At the HISS level, Al-site Si near the a-Al2O3/a-SiO2 interface (4.9 Å into the amorphous Al2O3 from interface 2, at a site bonded to 5 O, Fermi level at the VBM of amorphous Al2O3, against Si and fcc Al) (remark: one site in one model; includes a wider rearrangement of the stack; a hybrid's energy for a metal is a doubtful reference; not checked against measurements) shows an E_f (q = +1) of -2.15 eV and an E_f (q = 0) of 3.81 eV. According to rev-vdW-DF2, AlCl2 on Al/Ru-terminated RuAl(110) (remark: this method missed its lab check) has an E_form (ref. Al(s), HCl(g), H2(g)) of -3.87 eV.